SiO2 on Si(001), Si dangling bond (backed by three Si, a model of the Pb1 centre) with Sb in place of the Si near the interface, 0.7 Å into the Si from interface 2 by r²SCAN (remark: one site in one model; shallow levels aren't counted) => single stable charge state over the full range of E_F in the Si gap 0.00 e